1. HgMgAg2F6 (R-3, no. 148): DFT (PBEsol) (remark: without LO-TO splitting) ω_max(Γ) 445 cm-1
2. Heusler TiCo2Al (Fm-3m), +1.2% biaxial strain in the (001) plane: DFT (r2SCAN) (remark: without LO-TO splitting) ω_max(Γ) 355 cm-1
3. GaIn2Y2N5 (R-3m, no. 166), -0.75% biaxial strain in the (10-10) plane: CHGNet 0.3.0 (machine-learned potential) (remark: without LO-TO splitting) ω_max(Γ) 556 cm-1
4. PdRhAs (P4/nmm, no. 129): HISS (remark: without LO-TO splitting) ω_max(Γ) 302 cm-1
5. CaTa2O6 (C2/m): r2SCAN+D3(BJ)-ATM (remark: without LO-TO splitting) ω_max(Γ) 866 cm-1
6. InPtSi (F-43m, no. 216): DFT (PBEsol) (remark: without LO-TO splitting) ω_max(Γ) 191 cm-1
7. RhScTe (F-43m, no. 216), +1.5% biaxial strain in the (001) plane: hybrid DFT (HSE06) (remark: without LO-TO splitting) ω_max(Γ) 233 cm-1
8. PdTi2ScN (I4/mcm, no. 140): DFT (PBEsol) (remark: without LO-TO splitting) ω_max(Γ) 565 cm-1